We ran PBEsol+DMFT on cobalt at the magnesium position (Co_Mg) in chalcopyrite MgP2Si (on 1 of 16 sublattice sites) and found that its largest lasting moment of a d shell in the paramagnet is 2.787 μB and its largest instantaneous moment of a d shell is 2.847 μB.
When the Ag-Cu-Al compound Ag2Cu3Al5 (Cm, monoclinic) is calculated with LDA (remark: doubtful: it includes the strain energy of another functional's geometry), the formation energy is -0.16 eV/atom.
We ran HSEsol on the (001) surface of Ni2SeTe2 (P-1) (19.9 Å film) and found that its work function is 4.94 eV.
We ran TM on a (010)-oriented surface of Y-Rh-Sn compound Y2RhSn (P2_1/m, monoclinic) (5.8 Å thick layer) and found that its density of states within about 0.2 eV of the Fermi level is 0.640 states/eV per atom.